Simulation summary

ordered Sn0.125Ge0.875 (space group I-42m, tetragonal)
functional: PET-OMat-S (machine-learned potential)
remark: doubtful: the cell and its end members may not have kept one structure
energy of mixing from Sn and Ge in the I41/amd structure: 7.107 meV/atom